DFT results

Crystal	Symmetry	Case	Functional	Remark	Result
Co$_2$Ag$_2$Cu	C2/m	-	DFT-PBEsol	-	lattice constant a 8.901 Å; lattice constant b 2.697 Å; lattice constant c 6.501 Å; density 9.954 g/cm³; mean distance to the nearest neighbour 2.469 Å; β of the conventional cell 121.9 °
Ti3FeS6	P-31c	-	DFT-r2SCAN	-	density of states within about 0.4 eV of the Fermi level 0.473 states/eV per atom; spin polarisation near the Fermi level -39.54 %; largest spin moment on one atom 3.434 μB
Hf4CN	Cmmm	W substituting for Hf (next to 2 C and 1 N), 1 in 16	DFT-PBEsol	-	density of states within about 0.4 eV of the Fermi level 0.449 states/eV per atom
Sc5Si2Te2	Cmce	(100) surface, 14.2 Å film	DFT-HSE06	doubtful: it includes the strain energy of another functional's geometry	surface energy 0.4 J/m2
(010) ordered In$_{0.5}$Ga$_{0.5}$P surface	Pmc2$_1$	13.9 Å film	DFT-HSE06	-	surface energy 0.7 J/m2
(10$\bar{1}$0) MgRh$_2$ surface	P6$_3$/mmc	4.4 Å film	rev-vdW-DF2	-	density of states within about 0.2 eV of the Fermi level 1.054 states/eV per atom
(010) CsNa$_2$H$_3$ surface	Immm	9.5 Å film	mBEEF	-	calculated band gap 3.6 eV
CrSCl	Pmmn	neutral Cu interstitial, 24-atom cell	vdW-DF2	-	calculated widest gap near the Fermi level 0.389 eV; calculated gap between filled and empty levels 0.000 eV
(010) Ta$_5$Pd surface	Cmmm	13.5 Å film	PET-MAD-S 1.6 (machine-learned potential)	-	surface energy 3.0 J/m2
L12 Pt3Sn	Pm-3m	Si substituting for Sn, 12.5% Si	r²SCAN+SOC	-	density of states within about 0.4 eV of the Fermi level 0.330 states/eV per atom
In$_8$N$_2$As$_4$BiSb	Cm	-	PET-OMAD-S (machine-learned potential)	-	volume 26 Å³/atom
Ca$_3$HfPd$_4$	P4/mmm	neutral C interstitial, 32-atom cell	DFT-r2SCAN	-	density of states within about 0.4 eV of the Fermi level 0.452 states/eV per atom
Cu$_4$Al$_4$Te$_3$SeS$_4$	P1	-	DFT (LDA)	doubtful: it includes the strain energy of another functional's geometry	energy of mixing from CuAlSeS and CuAlTeS in the P-4 structure 3.631 meV/atom
MgLa$_2$MnO$_6$	R$\bar{3}$	-	DFT-PBEsol	-	calculated band gap 1.7 eV
PtIn2	Fm-3m	Mg substituting for In, 1 in 16	DFT-PBEsol	-	density of states within about 0.4 eV of the Fermi level 0.404 states/eV per atom
CdZn$_5$Se$_4$Te$_2$	P31m	-	DFT-r2SCAN	-	volume 25 Å³/atom